DFT results

formula	case	functional	remark	molecular adsorption energy (negative if bound) [eV]
methyl-functionalized amorphous SiO₂ (model of SiOCH) with 2.8 Si-CH₃/nm² and 1.4 OH/nm²	MoO2Br2 adsorbed, supercell area of 1.45 nm²	rev-vdW-DF2//r2SCAN+rVV10	not checked against measurements; one patch of a glass that a learned potential made; the slab may have a lower form	-0.62